compound  space group  system  measured  method  result
TiAl  P-6m2  periodic 1/1 multilayer  -  AM05  isotropically averaged Drude plasma energy 4.742 eV; unscreened plasma energy in the basal plane 5.205 eV; c-axis unscreened plasma energy 3.644 eV; ρ0λ averaged over transport directions 7.579 10⁻¹⁶ Ω m²; in-plane ρ0 × λ (⊥ c) 6.436 10⁻¹⁶ Ω m²; c-axis resistivity scaling figure of merit (ρ0λ) 11.76 10⁻¹⁶ Ω m²
Pd  Fm-3m  -  plasma energy = 5.5 eV  DFT (LDA)  isotropically averaged Drude plasma energy 7.026 eV; ρ0λ averaged over transport directions 4.326 10⁻¹⁶ Ω m²
CuPt  P4/mmm  periodic 1/1 multilayer  -  RPBE  isotropically averaged Drude plasma energy 6.574 eV; unscreened plasma energy in the basal plane 6.909 eV; c-axis unscreened plasma energy 5.848 eV; ρ0λ averaged over transport directions 7.094 10⁻¹⁶ Ω m²; in-plane ρ0 × λ (⊥ c) 6.228 10⁻¹⁶ Ω m²; c-axis resistivity scaling figure of merit (ρ0λ) 9.828 10⁻¹⁶ Ω m²
face-centered cubic Au  -  -  plasma energy = 8.7 eV  DFT (LDA)  isotropically averaged Drude plasma energy 8.931 eV; ρ0λ averaged over transport directions 8.340 10⁻¹⁶ Ω m²